Within HSE06 on r2SCAN geometries, a Ga atom (bonded to 4 O; to 5 O without the defect; 2.98 Å from the defect) at interstitial H (charge -1; as a hydroxyl; nearest metals Ga at 2.3 Å, Ga at 2.4 Å, Ga at 3.0 Å, Ga at 3.0 Å and Ga at 3.1 Å) in underdense amorphous InGaZnO₄ of density 5.53 g/cm³ (remark: such values missed their lab check; a learned potential made the glass; metals trap two of the electrons, and in HSE06 such forms are almost never as stable as charge +1; includes a lasting rearrangement of the glass) is found to have a gallium-71 quadrupolar coupling C_Q of -27.6 MHz.